{"compound": "Mo7Ti", "space_group": "P2/m", "system": "[100], [010] shear strain component = +5.4%", "method": "PET-OMAD-S (machine-learned potential)", "ΔE vs. the undeformed cell [meV atom⁻¹]": 13.82, "τ [GPa]": 5.420}
{"compound": "Zr2S3Se", "system": "2D sheet, strained +1.6% along both in-plane axes", "method": "PET-OMat-S+D3(BJ) (machine-learned potential)", "ΔE vs. the undeformed cell [meV atom⁻¹]": 5.940, "avg. in-plane σ2D (tension > 0) [N/m]": 1.593}
{"compound": "Sn3Ge3Si4", "space_group": "Imm2", "system": "-0.75% uniaxial strain along [010]", "method": "LDA", "ΔE vs. the undeformed cell [meV atom⁻¹]": 0.457, "uniaxial stress (tension positive) [GPa]": -0.811}
{"compound": "Nb4Hf3C3N4", "space_group": "Cm", "system": "ε_[010] = +0.5%, uniaxial", "method": "SevenNet-l3i5 (machine-learned potential)", "ΔE vs. the undeformed cell [meV atom⁻¹]": 0.270, "uniaxial stress (tension positive) [GPa]": 1.508}
{"compound": "GeSi2O6", "space_group": "C222", "system": "+1% biaxial strain in the (100) plane", "method": "PET-OMat-S (machine-learned potential)", "ΔE vs. the undeformed cell [meV atom⁻¹]": 1.548, "average in-plane stress (tensile positive) [GPa]": 1.656}
{"compound": "AlIn2YO6", "space_group": "R3", "system": "ε_[0001] = +1.6%, uniaxial", "method": "MACE-MPA-0+D3(BJ) (machine-learned potential)", "ΔE vs. the undeformed cell [meV atom⁻¹]": 1.850, "uniaxial stress (tension positive) [GPa]": 3.050}
{"compound": "klockmannite CuSe", "system": "ε_[0001] = -2%, uniaxial", "method": "PET-OMAD-S (machine-learned potential)", "ΔE vs. the undeformed cell [meV atom⁻¹]": 2.958, "uniaxial stress (tension positive) [GPa]": -2.537}
{"compound": "ZrGeTe4", "space_group": "Cmc21", "system": "+0.75% shear strain between [100] and [001]", "method": "PBE+D3(BJ)", "ΔE vs. the undeformed cell [meV atom⁻¹]": 0.094, "τ [GPa]": 0.155}
{"compound": "Ta2HfC3", "space_group": "I4/mmm", "system": "uniaxial [100] strain of +1.6%, laterally clamped", "method": "MACE-MPA-0 (machine-learned potential)", "ΔE vs. the undeformed cell [meV atom⁻¹]": 5.754, "uniaxial stress (tension positive) [GPa]": 9.851}
{"compound": "MgCd2Zn3O6", "space_group": "C222", "system": "+4.5% shear strain between [100] and [010]", "method": "GGA-PBE", "ΔE vs. the undeformed cell [meV atom⁻¹]": 4.580, "τ [GPa]": 2.358}
{"compound": "GaInSe2", "system": "2D sheet, strained +1.5% along both in-plane axes", "method": "MACE-MPA-0 (machine-learned potential)", "ΔE vs. the undeformed cell [meV atom⁻¹]": 3.590, "avg. in-plane σ2D (tension > 0) [N/m]": 1.084}
{"compound": "KNaMgF4", "space_group": "I4mm", "system": "-2.4% biaxial strain in the (001) plane", "method": "SevenNet-l3i5 (machine-learned potential)", "ΔE vs. the undeformed cell [meV atom⁻¹]": 5.739, "average in-plane stress (tensile positive) [GPa]": -2.811}
{"compound": "NaCl-type LiH", "system": "ε_[110] = -1.5%, uniaxial", "method": "PBE+D3(BJ)", "ΔE vs. the undeformed cell [meV atom⁻¹]": 0.583, "uniaxial stress (tension positive) [GPa]": -1.730}
{"compound": "Co4YCeSi4", "space_group": "C2/m", "system": "-1% equibiaxial strain in (001)", "method": "PET-OMat-S (machine-learned potential)", "ΔE vs. the undeformed cell [meV atom⁻¹]": 2.536, "average in-plane stress (tensile positive) [GPa]": -2.772}
{"compound": "K2TaNbO6", "space_group": "P4/mmm", "system": "+2% biaxial strain in the (001) plane, other dimensions held", "method": "PET-OMat-S (machine-learned potential)", "ΔE vs. the undeformed cell [meV atom⁻¹]": 14.10, "average in-plane stress (tensile positive) [GPa]": 8.121}
{"compound": "TaNbP2", "space_group": "Imm2", "system": "+1.6% biaxial strain in the (001) plane", "method": "GGA-PBEsol", "ΔE vs. the undeformed cell [meV atom⁻¹]": 8.898, "average in-plane stress (tensile positive) [GPa]": 5.929}